NH2 adsorbed on amorphous Si3N4 with 4.3 NH2 and 4.3 NH per nm², molecular adsorption, coverage 0.86 nm⁻² by r²SCAN+rVV10 (remark: not checked against measurements; one small patch, and a learned potential made the glass; the surface is metastable, as it has a lower form; a bond of the surface opens) => binding energy to the surface (negative if bound) -1.80 eV
clean α-Al2O3(0001), Cl atom (in Cl3Si; bonded to Si, and to Al of the surface) of reacted SiCl4 (split into Cl3Si (on Al and O) and Cl (on Al)), adsorption density 0.73 nm⁻² by r²SCAN+rVV10 (remark: other products may be lower) => Cl-Si bond distance 2.14 angstrom, r(Cl_ads–Al_surf) 2.41 angstrom, height h above the top non-H atom of the adsorbate-free slab 2.4 angstrom
clean ruthenium (0001) surface, reaction Hf(MeCp)2Me(OMe) → C14H19HfO* + H* (by C-H scission; Hf(MeCp)2Me(OMe) = methoxo(methyl)bis(methylcyclopentadienyl)hafnium) at a full inhibitor layer of butylphosphonic acid (bound by BuPO3H2 → PC4H10O3* + ½ H2; 5.7 per nm²), less one molecule per cell,, 1.57 nm² supercell, gas pressure 10 Pa by transition-state theory on optB88-vdW//r²SCAN+rVV10 (remark: not checked against measurements; a higher saddle may lie on the way; an unconfirmed saddle; the reference layer relaxed to a lower form; with estimated vibrations) => Arrhenius activation energy of the reaction from the adsorbed state at 250 °C 2.96 eV, lg(k/s⁻¹) for the reaction starting from the adsorbed state, 250 °C -18.0, log10 γ (γ = reaction probability per collision) at 250 °C -27.4
a (001) superlattice of rutile TiO2 and HfO2, 3 and 3 cation planes in turn, stress-free, space group Pm by r²SCAN+rVV10 (remark: not checked against measurements; functionals give different space groups) => theoretical bandgap 2.67 eV
InP (indium monophosphide), C_P-H_i associate, charge 0, C3v symmetry, local vibrational mode: the highest of 4, mainly a stretch of C-H by RPBE at r²SCAN's lattice => harmonic wavenumber for a supercell of 64 lattice sites with single-k-point sampling 2852 cm^-1
Ta2C (P-3m1), dissolved Ag, rich limits set by the pure elements or spontaneous vacancies, ignoring other compounds by PBEsol on r²SCAN geometries (remark: the same calculation in r2SCAN missed its lab check) => equilibrium activation energy Q for diffusion via Ta vacancies in the Ta-rich limit, measured from its lowest-energy site 7.74 eV, equilibrium activation energy Q for diffusion via Ta vacancies in the C-rich limit, measured from its lowest-energy site 6.74 eV
single gallium adatom on suspended monolayer MoS2 (1H polytype) without defects, at the first-order saddle point of the penetration path by r²SCAN+rVV10 => structural deformation energy of the sheet 6.87 eV
amorphous In-Ga-Zn-O (In:Ga:Zn = 1:3:6), Ga atom (neighbours O at 1.84, 1.84, 1.86 and 1.90 Å; nearest metal Ga at 3.05 Å), pristine, quenched model 3 by HSE06 ΔSCF on r²SCAN geometries (remark: not checked against measurements; a learned potential made the glass) => Ga 2p XPS binding energy shift vs. the mean over Ga atoms in the defect-free film -0.16 eV
H2O adsorbed on GaN(10-10) with one NH2 on each top Ga and one H on each top N, molecular adsorption, coverage 1.01 nm⁻² by rev-vdW-DF2//r²SCAN+rVV10 (remark: not checked against measurements) => binding energy to the surface (negative if bound) -0.51 eV
InGaZnO4 (P2/m), Al on Zn's site next to Li on Zn's site, with its cations ordered, in its lowest form at each charge by HSEsol (remark: the supercell may bias an open shell's anisotropy; not checked against measurements) => P_min (q = +1, E_F at VBM), lowest principal value of the elastic dipole tensor P_ij (P > 0 for expansion) -9.4 eV, middle eigenvalue of the elastic dipole tensor, charge state +1, E_F at the valence band maximum (positive for lattice expansion) -7.2 eV, largest elastic dipole eigenvalue at charge +1, Fermi energy at the valence-band maximum (positive if the lattice expands) 0.2 eV
isolated neutral Al–Ca atom pair, lowest-lying state found, classical elastic scattering, repulsive part of the interaction, Al initially at rest, vs. Ca lab kinetic energy by scalar-relativistic r²SCAN (remark: not checked against measurements) => nuclear stopping cross section per target atom at a projectile energy of 249 eV 399 eV Å², nuclear stopping cross section per target atom at a projectile energy of 746 eV 626 eV Å², nuclear stopping cross section per target atom at a projectile energy of 2485 eV 904 eV Å², nuclear stopping cross section per target atom at a projectile energy of 7456 eV 1170 eV Å²
TiI4···HN(CH3)2 reactant complex on the gas-phase protonolysis pathway to Ti(N(CH3)2)I3 + HI, spin-zero state by ωB97X-D3(BJ) => entropy with respect to the infinitely separated reactants (298 K, 1 bar) -159.8 J/(mol K), sum of Hirshfeld charges on the atoms of the first reactant -0.19 e
CH3C(C)O_ad → CH3CC_ad + O_ad on RhSi(011) (MnP-type, Si-terminated, axes b < a < c) by harmonic transition-state theory on RPBE//rev-vdW-DF2 => log10 k_f(200 °C) in s⁻¹ -1.2, log10 k_f(300 °C) in s⁻¹ 1.5, log10 k_f(400 °C) in s⁻¹ 3.3, log10 k_b (s⁻¹ per site, unit coverages) at 300 °C 7.6
e + VO(NH2)2 → NH2 + VO(NH2)+ + 2e (dissociative ionization, gas phase) by ωB97M-V//ωB97X-D3(BJ) (remark: not checked against measurements) => thermodynamic threshold (T = 0 K) 11.47 eV
NH3 on Si-terminated CoSi2(111) by r²SCAN+rVV10//rev-vdW-DF2 (remark: the same calculation in rev-vdW-DF2 missed its lab check) => ΔE_ads (negative for stable adsorption) -1.08 eV
the transition state of the gas-phase ligand exchange RuF5 + SiH2Cl2 → RuClF4 + SiH2ClF, quartet path by ωB97X-D3(BJ) => Si-F distance (forming bond) 1.84 angstrom, Mayer bond order of the forming Si-F bond 0.56